compound, space group, theory, result
AgP₁₅, P1̄, r2SCAN+rVV10, formation energy relative to the convex hull 6 meV atom⁻¹; cohesive energy of the solid 3.53 eV atom⁻¹; volumetric mass density 2.93 g/cc
ZnSrBaN₂, I4mm, r2SCAN, bulk modulus 64 GPa
VZnF₆, P1̄, HSE06, magnitude of the largest V magnetic moment within atomic spheres 0.78 μB
Bi₆Ti₆Zr, P6/mmm, r2SCAN, ωp 2.80 eV; root mean square (RMS) electron velocity on the Fermi surface 3.85 ×10⁵ m/s; figure of merit ρ0λ 26.0 ×10⁻¹⁶ Ω m²; minimum unscreened plasma frequency 2.77 eV; maximum plasma frequency 2.88 eV; resistivity scaling figure of merit ρλ for the best axis 25.5 ×10⁻¹⁶ Ω m²
Sn₇In₅, Pmm2, r2SCAN, 5p-projected electron count per Sn site in the occupied bands 2.3; Sn 5p-band center vs. EF (occupied states) -3.23 eV
InSbS₄, P2/m, r2SCAN+rVV10, elastic constant C46 -1.0 GPa
AuLaSrO₃, Cmcm, r2SCAN, mean Bader basin volume V_Bader of Sr 19.0 Å3; mean Bader basin volume V_Bader of La 18.7 Å3; mean Bader basin volume V_Bader of Au 27.2 Å3; mean Bader basin volume V_Bader of O 16.5 Å3
InCo₄BaO₇, P1, HSE06, calculated minimum direct energy gap 1.89 eV
Rb2NiCl7, C2/c, r2SCAN+U+rVV10, EFG Vzz (Rb) -2.53 ×10²¹ V/m²; rubidium electric field gradient (EFG) asymmetry parameter 0.78; magnitude of the Rb quadrupole coupling constant 8.16 MHz; highest nuclear quadrupole resonance frequency of rubidium 4.47 MHz; EFG Vzz (Ni) 0.81 ×10²¹ V/m²; nickel electric field gradient (EFG) asymmetry parameter 0.99
SnSe, R3m, r2SCAN+rVV10, me* in the ab plane 0.10 m0; electron m* (∥ c) 0.085 m0
K2NiCr2Se6, C2/m, r2SCAN, Néel temperature 20 K; mean-field ordering temperature 141 K; paramagnetic Curie–Weiss temperature 63 K
YEuGe₂O₇, C2, r2SCAN, valence band effective density of states Nv at 300 K 4.3e+20 cm^-3; separation of the two highest valence bands in the VBM spin channel 0.06 eV; absolute energy difference between the majority- and minority-spin VBMs 0.45 eV